Computed values

r2SCAN+U shifted to the HSE06 gap gives sarcopside-type Ni₃(PO₄)₂ a refractive index at 589 nm in a direction 37° from the a axis of 1.74, a principal index of refraction at λ = 589 nm with vibration direction 36° from c of 1.79 and a n (E ∥ b, λ = 589 nm) of 1.81.

r2SCAN+rVV10 shifted to the HSE06 gap gives BiIn3S4 [Cc] a refractive index at 589 nm in a direction 4° from the a axis of 3.43, a refractive index (589 nm, nearly ⊥ ab plane) of 3.90 and a n (E ∥ b, λ = 589 nm) of 4.09.

r2SCAN+rVV10 shifted to the HSE06 gap gives Rb₂NbBr₆ [No. 139] an ordinary refractive index at 589 nm of 2.03 and a refractive index for 589 nm light polarised parallel to the c-axis of 2.15.

r2SCAN+rVV10 shifted to the HSE06 gap gives BaZrCl₆ [No. 15] a n (E ∥ b, λ = 589 nm) of 1.87, a principal index of refraction at λ = 589 nm with vibration direction 39° from c of 1.87 and a refractive index at 589 nm in a direction 41° from the a axis of 1.91.

r2SCAN shifted to the HSE06 gap gives Na₂MgZn₂Se₄ [No. 12] a refractive index n for 589 nm light polarised normal to (001) of 2.40, a n (E ∥ b, λ = 589 nm) of 2.45 and a n (E ∥ a, λ = 589 nm) of 2.50.

r2SCAN shifted to the HSE06 gap predicts that AgV₂F₁₁ [No. 140] has an ordinary refractive index at 589 nm of 1.96 and a refractive index for 589 nm light polarised parallel to the c-axis of 2.02.

r2SCAN+U shifted to the HSE06 gap predicts that Cr₂P₂O₇ [No. 12] has a refractive index at 589 nm in a direction 30° from the a axis of 1.68, a principal index of refraction at λ = 589 nm with vibration direction 48° from c of 1.71 and a n (E ∥ b, λ = 589 nm) of 1.73.

r2SCAN+rVV10 shifted to the HSE06 gap gives ZnScInTe₃ [No. 63] a n (E ∥ a, λ = 589 nm) of 4.38, a n (E ∥ b, λ = 589 nm) of 4.14 and a refractive index for 589 nm light polarised parallel to the c-axis of 4.43.

r2SCAN shifted to the HSE06 gap predicts that corundum-type In₂O₃ [No. 167] has an ordinary refractive index at 589 nm of 2.10 and a refractive index for 589 nm light polarised parallel to the c-axis of 2.05. Measurements on In2O3 (Ia-3) find a refractive index of 2.1 and a refractive index of 2.043 (single crystal, at 800 nm).

r2SCAN shifted to the HSE06 gap predicts that SnGe₃O₈ [No. 71] has a n (E ∥ a, λ = 589 nm) of 2.01, a n (E ∥ b, λ = 589 nm) of 1.93 and a refractive index for 589 nm light polarised parallel to the c-axis of 1.94.

r2SCAN+rVV10 shifted to the HSE06 gap gives K₂ThSb₂O₆ [No. 164] an ordinary refractive index at 589 nm of 1.89 and a refractive index for 589 nm light polarised parallel to the c-axis of 1.80.

r2SCAN shifted to the HSE06 gap predicts that KSc(SO4)2 [P-3m1] has an ordinary refractive index at 589 nm of 1.59 and a refractive index for 589 nm light polarised parallel to the c-axis of 1.60. In the lab, KSc(SO4)2 (phase not stated) shows a refractive index of 1.528 (single crystal, at 589 nm, in the basal plane, crystals regarded as uniaxial positive).

r2SCAN+rVV10 shifted to the HSE06 gap gives 6H-RbMgCl₃ an ordinary refractive index at 589 nm of 1.69 and a refractive index for 589 nm light polarised parallel to the c-axis of 1.70.

r2SCAN+rVV10 shifted to the HSE06 gap predicts that TlLaP₂Se₆ [No. 14] has a n (E ∥ b, λ = 589 nm) of 2.92, a refractive index at 589 nm in a direction 8° from the a axis of 2.93 and a refractive index (589 nm, nearly ⊥ ab plane) of 3.09.

r2SCAN shifted to the HSE06 gap predicts that SnSi(PO₄)₂ [No. 12] has a n (E ∥ a, λ = 589 nm) of 1.82, a n (E ∥ b, λ = 589 nm) of 1.83 and a refractive index for 589 nm light polarised parallel to the c-axis of 1.86.

r2SCAN shifted to the HSE06 gap predicts that TlWSbO₆ [No. 46] has a n (E ∥ a, λ = 589 nm) of 2.17, a n (E ∥ b, λ = 589 nm) of 2.17 and a refractive index for 589 nm light polarised parallel to the c-axis of 2.15.

r2SCAN shifted to the HSE06 gap predicts that Na₂CuInF₇ [No. 62] has a n (E ∥ a, λ = 589 nm) of 1.43, a n (E ∥ b, λ = 589 nm) of 1.45 and a refractive index for 589 nm light polarised parallel to the c-axis of 1.42.

r2SCAN+rVV10 shifted to the HSE06 gap gives C15H12ClNO2 [C2] a n (E ∥ b, λ = 589 nm) of 1.71, a refractive index at 589 nm in a direction 42° from the a axis of 1.83 and a principal index of refraction at λ = 589 nm with vibration direction 25° from c of 1.89.

r2SCAN shifted to the HSE06 gap predicts that LiPa₂TaO₈ [No. 65] has a n (E ∥ a, λ = 589 nm) of 2.01, a n (E ∥ b, λ = 589 nm) of 2.18 and a refractive index for 589 nm light polarised parallel to the c-axis of 2.20.

r2SCAN+rVV10 shifted to the HSE06 gap predicts that SbAsS₃ [No. 62] has a n (E ∥ a, λ = 589 nm) of 4.77, a n (E ∥ b, λ = 589 nm) of 4.50 and a refractive index for 589 nm light polarised parallel to the c-axis of 3.60.

r2SCAN shifted to the HSE06 gap gives HoErAg₂Se₄ [No. 35] a n (E ∥ a, λ = 589 nm) of 3.07, a n (E ∥ b, λ = 589 nm) of 3.07 and a refractive index for 589 nm light polarised parallel to the c-axis of 3.03.

r2SCAN shifted to the HSE06 gap gives Ag2Mg(SeO3)2 [C2/m] a principal index of refraction at λ = 589 nm with vibration direction 25° from c of 1.98, a n (E ∥ b, λ = 589 nm) of 2.12 and a refractive index at 589 nm in a direction 48° from the a axis of 2.23.

r2SCAN+U+rVV10 shifted to the HSE06 gap predicts that RbWCl6 [C2/c] has a principal index of refraction at λ = 589 nm with vibration direction 4° from c of 2.36, a n (E ∥ b, λ = 589 nm) of 2.39 and a refractive index at 589 nm for light polarized almost perpendicular to the bc plane of 2.51.

r2SCAN+rVV10 shifted to the HSE06 gap predicts that Hg₂In₂PaI₆ [No. 12] has a refractive index at 589 nm in a direction 48° from the a axis of 2.24, a principal index of refraction at λ = 589 nm with vibration direction 19° from c of 2.29 and a n (E ∥ b, λ = 589 nm) of 2.39.